Simulation summary

KTlNiF6 in P-31c was studied in r2SCAN+U, where its nickel 3d occupation number per atom equals 8.1, its normalized first moment of the occupied Ni 3d projected density of states about the VBM equals -1.32 eV, its fluorine 2p occupation number per atom equals 5.7 and its normalized first moment of the occupied F 2p projected density of states about the VBM equals -2.44 eV. TmIrGe in Pnma was studied in DFT-r2SCAN, where its germanium 4p occupation number per atom equals 2.9 and its normalized first moment of the occupied Ge 4p projected density of states about EF equals -3.77 eV. Sc2Zn6Sn3 in P-62m was studied in DFT-r2SCAN, where its tin 5p occupation number per atom equals 3.8 and its normalized first moment of the occupied Sn 5p projected density of states about EF equals -3.30 eV. C4H14Cl2N2O in C2/c was studied in r2SCAN+rVV10, where its nitrogen 2p occupation number per atom equals 3.6, its normalized first moment of the occupied N 2p projected density of states about the VBM equals -6.98 eV, its chlorine 3p occupation number per atom equals 5.7 and its normalized first moment of the occupied Cl 3p projected density of states about the VBM equals -0.37 eV. ZrSnSe2S2 in Pmn21 was studied in r2SCAN+rVV10, where its sulfur 3p occupation number per atom equals 4.6 and its normalized first moment of the occupied S 3p projected density of states about the VBM equals -2.18 eV. Within DFT-r2SCAN, Ni15CrGe4 in P4/mmm is found to have a chromium 3d occupation number per atom of 5.1, a normalized first moment of the occupied Cr 3d projected density of states about EF of -2.56 eV, a nickel 3d occupation number per atom of 8.9, a normalized first moment of the occupied Ni 3d projected density of states about EF of -2.04 eV, a germanium 4s occupation number per atom of 1.5 and a normalized first moment of the occupied Ge 4s projected density of states about EF of -9.87 eV. V3Ba2F10 in C2/m was studied in r2SCAN+U, where its barium 5p occupation number per atom equals 5.9, its normalized first moment of the occupied Ba 5p projected density of states about the VBM equals -13.42 eV, its vanadium 3d occupation number per atom equals 3.4, its normalized first moment of the occupied V 3d projected density of states about the VBM equals -0.93 eV, its fluorine 2p occupation number per atom equals 5.7 and its normalized first moment of the occupied F 2p projected density of states about the VBM equals -6.30 eV. Li8As2Se in Immm was studied in DFT-r2SCAN, where its arsenic 4s occupation number per atom equals 1.7, its normalized first moment of the occupied As 4s projected density of states about the VBM equals -9.75 eV, its arsenic 4p occupation number per atom equals 5.0, its normalized first moment of the occupied As 4p projected density of states about the VBM equals -1.61 eV, its selenium 4p occupation number per atom equals 5.3 and its normalized first moment of the occupied Se 4p projected density of states about the VBM equals -3.28 eV. Within DFT-r2SCAN, Au2Ba6As in Pnnm is found to have an arsenic 4p occupation number per atom of 5.1 and a normalized first moment of the occupied As 4p projected density of states about EF of -1.96 eV. SnGaRu2La2 in Cm was studied in DFT-r2SCAN, where its gallium 4s occupation number per atom equals 1.2, its normalized first moment of the occupied Ga 4s projected density of states about EF equals -6.26 eV, its gallium 4p occupation number per atom equals 2.1, its normalized first moment of the occupied Ga 4p projected density of states about EF equals -2.20 eV, its tin 5s occupation number per atom equals 1.3 and its normalized first moment of the occupied Sn 5s projected density of states about EF equals -7.59 eV. Within r2SCAN+rVV10, Tl2Cs3I2Br5 in I4/mmm is found to have a cesium 5p occupation number per atom of 6.0, a normalized first moment of the occupied Cs 5p projected density of states about EF of -8.18 eV, a thallium 6s occupation number per atom of 1.5, a normalized first moment of the occupied Tl 6s projected density of states about EF of -5.29 eV, a thallium 6p occupation number per atom of 1.3 and an iodine 5p occupation number per atom of 5.5. Within r2SCAN+rVV10, DyBaRbBr6 in P-31c is found to have a rubidium 4p occupation number per atom of 6.0, a normalized first moment of the occupied Rb 4p projected density of states about the VBM of -8.88 eV, a barium 5p occupation number per atom of 6.0, a normalized first moment of the occupied Ba 5p projected density of states about the VBM of -11.05 eV, a dysprosium 5d occupation number per atom of 1.7 and a bromine 4p occupation number per atom of 5.6. Within r2SCAN+U, NiCeBa2O5 in Cmc21 is found to have a nickel 3d occupation number per atom of 8.2, a normalized first moment of the occupied Ni 3d projected density of states about the VBM of -3.29 eV, an oxygen 2p occupation number per atom of 5.1 and a normalized first moment of the occupied O 2p projected density of states about the VBM of -2.09 eV. Within DFT-r2SCAN, Ru2Sb3As in Pm is found to have an arsenic 4s occupation number per atom of 1.7, a normalized first moment of the occupied As 4s projected density of states about the VBM of -11.02 eV, an arsenic 4p occupation number per atom of 3.3 and a normalized first moment of the occupied As 4p projected density of states about the VBM of -3.34 eV. AlNi4Sr2Ge3 in P-4m2 was studied in DFT-r2SCAN, where its nickel 3d occupation number per atom equals 8.9, its normalized first moment of the occupied Ni 3d projected density of states about EF equals -1.88 eV, its aluminum 3p occupation number per atom equals 2.3, its normalized first moment of the occupied Al 3p projected density of states about EF equals -3.05 eV, its germanium 4s occupation number per atom equals 1.5 and its normalized first moment of the occupied Ge 4s projected density of states about EF equals -8.83 eV. MgCoCm2O6 in P21/c was studied in r2SCAN+U, where its cobalt 3d occupation number per atom equals 6.9, its normalized first moment of the occupied Co 3d projected density of states about the VBM equals -4.00 eV, its Cm 6d orbital occupancy per atom equals 1.2, its centroid of the occupied Cm 6d PDOS (VBM set to zero) equals -3.29 eV, its Cm 5f orbital occupancy per atom equals 7.1 and its centroid of the occupied Cm 5f PDOS (VBM set to zero) equals -0.87 eV.